Simulation summary

- NbN (space group Fm-3m), in biaxial tension in (110), equal strains in the plane, free along its normal: RPBE (remark: in r2SCAN the structure is unstable, or nearly so, even before it's strained) mean in-plane true stress σ∥ (biaxial ε = 12%) 31.9 GPa, mean in-plane true stress σ∥ (biaxial ε = 14%) 36.5 GPa, mean in-plane true stress σ∥ (biaxial ε = 16%) 40.9 GPa, mean in-plane true stress σ∥ (biaxial ε = 18%) 44.5 GPa, mean in-plane true stress σ∥ (biaxial ε = 20%) 47.4 GPa, mean in-plane true stress σ∥ (biaxial ε = 22%) 49.8 GPa
- AlAs (space group F-43m), in biaxial tension in (110), equal strains in the plane, free along its normal: r²SCAN mean in-plane true stress σ∥ (biaxial ε = 0.8%) 1.28 GPa, mean in-plane true stress σ∥ (biaxial ε = 2%) 3.12 GPa, mean in-plane true stress σ∥ (biaxial ε = 4%) 5.92 GPa, mean in-plane true stress σ∥ (biaxial ε = 6%) 8.34 GPa, mean in-plane true stress σ∥ (biaxial ε = 8%) 10.3 GPa, mean in-plane true stress σ∥ (biaxial ε = 10%) 11.9 GPa